Computed values

## tetragonal HfSiO4 in I4_1/amd, P_Si–Si_Hf center, charge -1, atom: Si with 3 O at 1.85 to 2.03 Å, part of the defect
HSE06 ΔSCF on r2SCAN geometries results
remark: such values missed their lab check; the frozen core may make Si's shifts 10 to 20% too large
Si 2p XPS chemical shift relative to the defect-free host: -1.31 eV

## SiO2/4H-SiC(11-20) stack, Si atom (bonded to 4 C at 1.87 to 1.95 Å; 3.0 Å from the defect's centre; 3.8 Å into the 4H-SiC from the interface) at a Si vacancy (charge -1; spin moment 1 μB; 2.2 Å into the 4H-SiC from the interface) in a stack
HSE06 ΔSCF results
remark: atoms' shifts narrowly missed their lab check; one small model of the interface; the mean of any spin-split line; includes a wider rearrangement of the stack; atoms move off their sites; the frozen core made Si's shifts 12% too large in test molecules
Si 2p core-level shift relative to the mean binding energy inside defect-free 4H-SiC: -0.34 eV

## SiO2 on GaN(1-100), Si atom (bonded to 3 O at 1.62 to 1.65 Å and 1 Si at 2.41 Å; 1.3 Å from the defect's centre; 3.6 Å into the amorphous SiO2 from the interface) at an O vacancy (charge 0; 4.3 Å into the amorphous SiO2 from the interface) in a stack
PBEsol ΔSCF on HSE06 geometries results
remark: atoms' shifts narrowly missed their lab check; one small model of the interface; the frozen core made Si's shifts 12% too large in test molecules
Si 2p binding energy shift with respect to the same atom without the defect: -0.67 eV
initial-state component of the Si 2p CLS vs. the same atom in the defect-free cell: -0.26 eV
Si 2p chemical shift due to final-state effects, relative to the same atom in the defect-free system: -0.41 eV

## SiO2 film on Si3N4, Si atom (bonded to 1 O at 1.64 Å and 3 N at 1.75 to 1.78 Å; 3.6 Å from the defect's centre; 1.6 Å into the amorphous Si3N4 from the interface) at an N vacancy with added Cl (charge +2; 1.9 Å into the amorphous SiO2 from the interface) in a stack
HSE06 ΔSCF results
remark: atoms' shifts narrowly missed their lab check; one small model of the interface; atoms move off their sites; the frozen core made Si's shifts 12% too large in test molecules
Si 2p binding energy shift with respect to the same atom without the defect: 1.40 eV

## Si0.75Ge0.25(001) channel strained to Si with HfO2/SiO2 as gate dielectric, Si atom (bonded to 3 Si at 2.34 to 2.42 Å; 2.3 Å from the defect's centre; 3.1 Å into the Si0.75Ge0.25 from the Si0.75Ge0.25/SiO2 interface at the channel's upper face) at a Si vacancy (charge -1; spin moment 1 μB; 1.7 Å into the Si0.75Ge0.25 from the Si0.75Ge0.25/SiO2 interface at the channel's upper face) in a stack
r2SCAN ΔSCF on HSE06 geometries results
remark: atoms' shifts narrowly missed their lab check; one small model of the interface; the alloy is an ordered stand-in; the mean of any spin-split line; atoms move off their sites; includes a move of the unpaired electrons, which photoemission may not show; the frozen core made Si's shifts 12% too large in test molecules
Si 2p XPS peak shift towards higher binding energy from the mean peak position inside defect-free Si0.75Ge0.25: -0.75 eV

## monoclinic Ga2O3, Si_Ga–Zn_Ga center, charge 0, on the Ga site with 4 O at 1.84 to 1.87 Å, atom: Si with 4 O at 1.62 to 1.67 Å, part of the defect
PBEsol ΔSCF on r2SCAN geometries results
remark: such values missed their lab check; the frozen core may make Si's shifts 10 to 20% too large
Si 2p binding energy minus that of silicon substituting for gallium in charge state +1: -0.50 eV

## Si(001)–Si4O5N2 interface, Si atom (bonded to 1 H at 1.49 Å, 1 O at 1.63 Å and 2 Si at 2.32 to 2.36 Å; bonded to the added H; 1.1 Å into the Si from the interface) at a regular Si-Si bond with added 2 H (charge 0; 1.0 Å into the Si from the interface) in a stack
r2SCAN ΔSCF on HSE06 geometries results
remark: atoms' shifts narrowly missed their lab check; one small model of the interface; a bond of the stack has broken; the frozen core made Si's shifts 12% too large in test molecules
Si 2p CLS vs. the average BE inside defect-free Si: 1.05 eV

## orthorhombic Hf0.5Zr0.5O2(100) slab supported on non-crystalline SiO2, Si atom (bonded to 3 O at 1.63 to 1.64 Å and 1 Si at 2.33 Å; 1.3 Å from the defect's centre; 5.2 Å into the amorphous SiO2 from the interface) at an O vacancy (charge 0; 5.8 Å into the amorphous SiO2 from the interface) in a stack
PBEsol ΔSCF on HSE06 geometries results
remark: atoms' shifts narrowly missed their lab check; one small model of the interface; the alloy is an ordered stand-in; the frozen core made Si's shifts 12% too large in test molecules
Si 2p core-electron binding energy shift (ΔCEBE), zeroed at the interior average of the amorphous SiO2 film without the defect: -0.74 eV
Si 2p ΔBE (initial-state part, ref. mean BE inside a-SiO2 without the defect): -0.33 eV
Si 2p CLS, screening part (ref. mean line inside defect-free a-SiO2): -0.41 eV